Calculated properties

With HSE06, we obtain for Au substituting for Pd (site 1 of 2) in D022 VPd3 in I4/mmm (1 in 24) an average DOS within approximately ±0.4 eV of the Fermi level of 0.365 states/eV per atom, a spin polarization P close to the Fermi level of 18.53 % and a largest local spin magnetic moment μ_spin of 1.348 μB.
Calculations on Ca3Ag2Zn7 in R-3m with HISS yield an average DOS within approximately ±0.4 eV of the Fermi level of 0.372 states/eV per atom.
With r2SCAN, we obtain for the point defect Hg_Al (6-fold site) in Ba3Mg2Al7 in R-3m (sublattice concentration 1/28) an average DOS within approximately ±0.4 eV of the Fermi level of 0.433 states/eV per atom.
Calculations on a neutral Sn vacancy in YAlSn2 in P4/mmm (32-atom cell) with r2SCAN+D3(BJ) yield an average DOS within approximately ±0.4 eV of the Fermi level of 0.440 states/eV per atom.
Calculations on the point defect Zn_i^0 in PdNiZn5 in P4/mmm (28-atom host supercell) with rVV10 yield an average DOS within approximately ±0.4 eV of the Fermi level of 0.341 states/eV per atom.
Calculations on Sn substituting for V (6-fold site) in Ti2V3C4 in C2/m (1 in 9) with r2SCAN yield an average DOS within approximately ±0.4 eV of the Fermi level of 0.457 states/eV per atom.
With SOGGA, we obtain for the point defect Ga_Si in SrZnSi in P63/mmc (sublattice concentration 1/8) an average DOS within approximately ±0.4 eV of the Fermi level of 0.352 states/eV per atom.
With PBEsol, we obtain for the point defect Mn_Rh in Fe5RhPt2 in I4/mmm (sublattice concentration 1/4) an average DOS within approximately ±0.4 eV of the Fermi level of 1.205 states/eV per atom, a spin polarization P close to the Fermi level of -17.74 %, a total magnetization of the cell of 59.31 μB and a largest local spin magnetic moment μ_spin of 2.935 μB.